Computed values

* C20H11Br2NO2 in No. 2: r2SCAN+rVV10 valence-band separation Ev1 − Ev2 0.10 eV